First-principles data

Formula, Symmetry, System, Functional, Result
SbNi2AlO6, R3, -, PET-OMat-S (machine-learned potential), elastic constant C44 104.9 GPa; Poisson's ratio (Hill average) 0.263; longitudinal speed of sound in a polycrystal 7.466 km/s; transverse speed of sound in a polycrystal 4.232 km/s; elastic Debye temperature 644.6 K
ScNiBi, F-43m, on the lattice of ScNiSb, LDA, elastic constant C44 63.68 GPa; Poisson's ratio (Hill average) 0.289; longitudinal speed of sound in a polycrystal 4.998 km/s; transverse speed of sound in a polycrystal 2.723 km/s; elastic Debye temperature 345.9 K
Cu2InScO4, P-3m1, -, MACE-MPA-0 (machine-learned potential), elastic constant C44 15.24 GPa; Poisson's ratio (Hill average) 0.366; longitudinal speed of sound in a polycrystal 5.684 km/s; transverse speed of sound in a polycrystal 2.611 km/s; elastic Debye temperature 365.8 K
ThSbTe, "P4/nmm, tetragonal", -, SevenNet-0 (machine-learned potential), elastic constant C44 23.20 GPa; Poisson's ratio (Hill average) 0.356; longitudinal speed of sound in a polycrystal 3.212 km/s; transverse speed of sound in a polycrystal 1.520 km/s; elastic Debye temperature 163.6 K
SrMg4Ti, "P-6m2, hexagonal", -, SevenNet-l3i5 (machine-learned potential), elastic constant C44 8.01 GPa
RuFe2Pd, P4/mmm, -, MACE-MPA-0 (machine-learned potential), elastic constant C44 108.3 GPa
Fe2PtPd, "I4/mmm, tetragonal", -, EAM (force field), elastic constant C44 91.55 GPa; Poisson's ratio (Hill average) 0.369; longitudinal speed of sound in a polycrystal 4.516 km/s; transverse speed of sound in a polycrystal 2.055 km/s; elastic Debye temperature 293.4 K
ordered Ge1.5Sn1.5N4, "P-6, hexagonal", -, PET-OMat-S (machine-learned potential), elastic constant C44 40.69 GPa; Poisson's ratio (Hill average) 0.273; Vickers hardness (empirical estimate) 7.458 GPa; longitudinal speed of sound in a polycrystal 5.340 km/s; transverse speed of sound in a polycrystal 2.983 km/s; elastic Debye temperature 404.0 K
LiInTe2 (lithium indium telluride), "R3m, rhombohedral", -, PET-OMat-S (machine-learned potential), elastic constant C44 1.37 GPa; Poisson's ratio (Hill average) 0.421; longitudinal speed of sound in a polycrystal 2.328 km/s; transverse speed of sound in a polycrystal 0.858 km/s; elastic Debye temperature 89.44 K
SrFeCO2, "P4/mmm, tetragonal", -, SevenNet-l3i5 (machine-learned potential), elastic constant C44 57.78 GPa
MgY2S4, "P-6m2, hexagonal", -, PET-OMat-S (machine-learned potential), elastic constant C44 6.09 GPa; Poisson's ratio (Hill average) 0.421; longitudinal speed of sound in a polycrystal 4.790 km/s; transverse speed of sound in a polycrystal 1.772 km/s; elastic Debye temperature 196.5 K
LiAlSe2 (lithium aluminum selenide), "R-3m, rhombohedral", -, PET-OMat-S (machine-learned potential), elastic constant C44 17.77 GPa; Poisson's ratio (Hill average) 0.249; longitudinal speed of sound in a polycrystal 4.542 km/s; transverse speed of sound in a polycrystal 2.625 km/s; elastic Debye temperature 324.7 K